Simulation summary

Within HSE06, interstitial Cu in 4H-silicon carbide (4H structure, net charge +1) (remark: from a small supercell, whose images affect the defect strongly) is found to have a distance from Cu to C (the 4 nearest C) of 1.96 Å, a stretching force constant between Cu and C (the 4 nearest C) of 10.2 eV/Å², a distance from Cu to Si (the 6 nearest Si) of 2.29 Å and a stretching force constant between Cu and Si (the 6 nearest Si) of 6.0 eV/Å².